Simulation summary

| crystal | symmetry | system | functional | remark | result |
|---|---|---|---|---|---|
| LiAlPI | #160 | Mg incorporated on the Li sublattice, 1 in 7 | DFT-LDA | - | density of states within about 0.4 eV of the Fermi energy 0.192 states/eV per atom |
| Ni₆GeSi | #123 | - | DFT-LDA | doubtful | density of states within about 0.4 eV of the Fermi energy 0.570 states/eV per atom |
| Ni6TlAlN2 | P4/mmm | - | GGA-PBEsol | - | density of states within about 0.4 eV of the Fermi energy 0.559 states/eV per atom |
| ZrTi₃Si₈ (zirconium titanium silicide) | #38 | neutral Si vacancy (next to 6 Si, 4 Ti and 2 Zr), 36-atom cell | revPBE | - | density of states within about 0.4 eV of the Fermi energy 0.309 states/eV per atom |
| TiTaAl4 | Amm2 | Zr substituting for Ti, 25% Zr | MS2 | - | density of states within about 0.4 eV of the Fermi energy 0.408 states/eV per atom |
| Pd-Pb compound PdPb₂ | #140 | Ag incorporated on the Pd sublattice, 1 in 8 | rSCAN | - | density of states within about 0.4 eV of the Fermi energy 0.445 states/eV per atom |
| Co3Fe2Pt | Pmm2 | - | PW91 | - | density of states within about 0.4 eV of the Fermi energy 1.034 states/eV per atom; spin polarisation near the Fermi level -54.50 %; highest spin moment of any atom 2.708 μB |
| TiAl₃C₃ (titanium aluminum carbide) | #194 | - | GGA-PBE | - | density of states within about 0.4 eV of the Fermi energy 0.219 states/eV per atom |
| CrN (chromium nitride) | #139 | - | GGA-PBEsol | doubtful | density of states within about 0.4 eV of the Fermi energy 0.648 states/eV per atom |
| ThCr2Si2-type LaCo2P2 | I4/mmm | Cl substituting for P, 10% Cl | AM05 | - | density of states within about 0.4 eV of the Fermi energy 0.872 states/eV per atom |
| In₂AlP₃ (indium aluminum phosphide) | #164 | - | RPBE | - | density of states within about 0.4 eV of the Fermi energy 0.419 states/eV per atom |
| Pt₄GeSi | #12 | In incorporated on the Si sublattice, 1 in 4 | GGA-PBEsol | - | density of states within about 0.4 eV of the Fermi energy 0.298 states/eV per atom |